| Formula | Space group | Functional | Formation energy [eV per atom] | experiment |
|---|---|---|---|---|
| B2 calcium oxide | - | revTPSS | -2.56 | CaO (lime, Fm-3m): formation enthalpy = -635.09 kJ/mol (298 K, calorimetry) |
| orthorhombic TaAsTe | Immm | RPA@r²SCAN | -0.42 | - |
| tetragonal ordered Sn0.5Ge0.5O2 | I-4m2 | OFR2 | -1.60 | - |
| cubic WRh3 | Pm-3m | mBEEF | -0.26 | - |